DFT results

compound	case	functional	energy relative to the unstrained cell [meV/atom]	uniaxial stress, positive in tension [GPa]
SC16 gallium(III) arsenide	-1.5% uniaxial strain along [111]	DFT-PBEsol	1.561	-1.666